Computed values

compound & symmetry & system & theory & remark & result \\
\hline
Cu & Fm-3m, #225 & adsorbed N* on the (111) facet, step adsorption of N on unreconstructed Cu(557), A steps ({100} microfacets), 12.4 Å wide terraces, 1 N per 7.6 Å of step, binding to 2 Cu in the edge row and 2 at the bottom of the step & RPBE on rescaled PBEsol geometries & not checked against measurements & energy relative to the most stable terrace site -0.51 eV \\
antipolar orthorhombic (Pbca) HfO2 with Si on 6.25% of the cation sites & - & stress-free, one quasi-random Hf30Si2O64 cell & r2SCAN+rVV10 & - & mean atomic charge of Si from Bader analysis 3.27 e; mean atomic charge of Hf from Bader analysis 2.73 e; mean atomic charge of O from Bader analysis -1.38 e \\
a free-standing (001) film of 8 cation layers cut from rutile (P42/mnm) SnO2 & - & bare & PBEsol on r2SCAN+rVV10 geometries & not checked against measurements & surface formation energy (mean of both faces) 1.97 J/m2; E − E_bulk(rutile, P42/mnm) 693.3 meV per cation; size of the vacuum-level shift from one face to the other 0.00 eV \\
Ru (0001), bare & - & reaction PhPO3H2 → C6H6O3P* + H* (by O-H scission; PhPO3H2 = phenylphosphonic acid), 1.01 nm² of surface per supercell & rev-vdW-DF2//r2SCAN+rVV10 & not checked against measurements & ΔE, separated reactants → adsorbed products -4.38 eV \\
a shorted capacitor of polar (Pca21) Hf0.5Zr0.5O2 (111) between Ru(0001) electrodes & - & 6 cation planes thick, ordered alloy, hcp Ru strained to fit the film, abrupt single-domain model, polarization counted from cubic fluorite, with 1/2 O removed for each outermost cation at its top interface, polarized toward the top interface, at the interface that the polarization points toward & r2SCAN+rVV10 & not checked against measurements & interfacial Hf–Ru contact density (Hf in the film, Ru in the electrode) 17.7 per nm²; min. contact length (film Hf to electrode Ru) 2.68 Å; interatomic distance averaged over Hf(film)···Ru(electrode) contacts 3.16 Å \\
amorphous SiO2 surface with an OH density of 4.1 nm⁻² & - & HfI4 adsorbed on a full inhibitor layer of butylphosphonic acid (bound by BuPO3H2 + OH* → PC4H10O3* + H2O; 3.4 per nm²), 1.45 nm² slab cell, gas phase at 10 Pa & transition-state theory on ωB97M-V//r2SCAN+rVV10 & not checked against measurements; one patch of a glass that a learned potential made; the slab has a lower form; with estimated vibrations & log10 θ_mol,eq (fractional, non-reactive) at 250 °C 0.0 \\
the reaction MoO2F2* → MoO2F* + F* on Mo(110) precovered with 10.7 H per nm² & - & 1.12 nm² cell & harmonic transition-state theory on RPBE//rev-vdW-DF2 & may be too fast, as any rise to the separated fragments isn't counted & base-10 logarithm of the forward reaction rate constant in s⁻¹ at 200 °C 7.6; base-10 logarithm of the forward reaction rate constant in s⁻¹ at 300 °C 8.6; base-10 logarithm of the forward reaction rate constant in s⁻¹ at 400 °C 9.3; base-10 logarithm of the reaction probability per incident gas molecule at 300 °C, if not blocked by the layer 0.0 \\
cadmium telluride (CdTe) & F-43m, #216 & 30° partial dislocation of Shockley type, Burgers vector 1/6⟨112⟩, line along ⟨110⟩, glide plane (111), core structure: shuffle set, without the glide set's core column, dipole array with cores 21 Å apart & r²SCAN & not checked against measurements & min. ΔV_Voronoi/V_bulk, Cd core -3.1 %; maximum change in atomic Voronoi volume relative to bulk at the Cd core 40.4 % \\